formula; symmetry; system; method; remark; ΔE relative to the Cm configuration [meV atom⁻¹]
Ru2PdNiSiGe3; P1; P1 order with 50% unlike pairs; HSE12s; doubtful: it includes the strain energy of another functional's geometry; -0.485
ordered In0.75Al0.25As; Pm, No. 6; 42% unlike-species pairs, P1 ordering; GGA-PBEsol; -; -2.626
Cu2CdSnSe3Te; Amm2, No. 38; -; GGA-PBEsol; -; 5.840
Y4N2STeSe; P-1, No. 2; 60% unlike-species pairs, P-1 ordering; DFT-LDA; doubtful: it includes the strain energy of another functional's geometry; 6.039
PbTaNbO6; P-1, No. 2; 33% unlike-species pairs, P-1 ordering; SevenNet-l3i5 (machine-learned potential); -; -0.379
BaAg2SiS3Se; P2_1, No. 4; -; HISS; doubtful: it includes the strain energy of another functional's geometry; -0.042
NbMoWPt2Si6; P1, No. 1; 100% unlike-species pairs, P1 ordering; r2SCAN+SOC; doubtful: it includes the strain energy of another functional's geometry; 0.121
CaZn3O4; Cm, No. 8; 46% unlike-species pairs, P1 ordering; SevenNet-l3i5 (machine-learned potential); doubtful: a label or description may not fit the structure that was computed; -18.01